DFT results

| Compound | System | Theory | Remark | Vertical transition level relative to the valence band maximum of GaN, q = 0 → -1 [eV] | E_rel (q: 0 → -1, after the vertical transition) [eV] | Vertical transition level relative to the valence band maximum of GaN, q = -1 → 0 [eV] | E_rel (q: -1 → 0, after the vertical transition) [eV] | Configuration-coordinate difference ΔQ between the 0 and -1 charge states [amu^½ Å] |
|---|---|---|---|---|---|---|---|---|
| Si DB backed by three N atoms near the interface of Si₃N₄ with the polar faces of GaN | a-Si₃N₄/GaN(0001̄) N-face, interface 2, 5.1 Å into the a-Si₃N₄ | hybrid DFT (HSE06) | one site in one model; the glass itself may hold the carrier; this method missed its lab check | 3.97 | 1.05 | 1.83 | 1.09 | 1.8 |